| Compound | Case | Method | Remark | ⁶⁹Ga Fermi-contact hyperfine constant [MHz] | Smallest-magnitude principal value of the ⁶⁹Ga hyperfine tensor [MHz] | ⁶⁹Ga hyperfine principal value (intermediate in magnitude) [MHz] | Largest-magnitude principal value of the ⁶⁹Ga hyperfine tensor [MHz] |
|---|---|---|---|---|---|---|---|
| low-density a-InGaZnO4 (ρ = 5.24 g/cm³) | Ga atom (neighbours O at 1.83, 1.83 and 1.88 Å; nearest metal Ga at 3.14 Å; 1.73 Å from the defect) with the most spin in its sphere at an O vacancy (charge +1; the missing O was bonded to 2 Ga and 2 Zn; nearest metals Ga at 1.7 Å, Zn at 2.1 Å, Zn at 2.3 Å, Ga at 2.6 Å and Zn at 3.5 Å) | LAK on r2SCAN geometries | not checked against measurements; a learned potential made the glass; the structure isn't a minimum in HSE06; the isotropic part lacks core polarization; this form is never the stable one in HSE06 | 1877 | 1807 | 1810 | 2015 |
| Ga2O3 (amorphous) | Ga atom (neighbours O at 1.80, 1.84, 1.87 and 1.88 Å; nearest metal Ga at 3.13 Å; 4.11 Å from the defect) at an O vacancy (charge +1; the missing O was bonded to 3 Ga; nearest metals Ga at 1.6 Å, Ga at 2.8 Å, Ga at 2.9 Å, Ga at 3.2 Å and Ga at 3.3 Å) | r2SCAN | not checked against measurements; a learned potential made the glass; this method's Ga and In couplings were 30 to 70% too small in two measured radicals; the isotropic part lacks core polarization; this form is never the stable one in HSE06 | 143 | 139 | 139 | 152 |